DFT results

compound; system; functional; remark; result
gaseous PH2I; name: iodophosphine; r2SCAN-D4//ωB97X-D3(BJ); this method's mean absolute error is over its lab check's limit; IE_v 9.17 eV
gaseous Rh(OAc); name: (acetato)rhodium; CCSD(T)//ωB97X-D3(BJ); not checked against measurements; "IE_v 8.52 eV; IE_ad 7.83 eV; vertical electron affinity (VEA) 0.94 eV"
gaseous Pt(acac)2; name: bis(acetylacetonato)platinum; PBE0-D3(BJ)//ωB97X-D3(BJ); not checked against measurements; "IE_v 7.35 eV; IE_ad 7.15 eV; electron affinity E(optimized neutral) − E(optimized anion) 0.16 eV; vertical detachment energy of the anion 0.39 eV"
gaseous InMe2Cl; name: chlorodimethylindium; PBE0-D3(BJ)//ωB97X-D3(BJ); not checked against measurements; "IE_v 9.46 eV; IE_ad 8.81 eV; electron affinity E(optimized neutral) − E(optimized anion) 0.83 eV; vertical detachment energy of the anion 1.72 eV"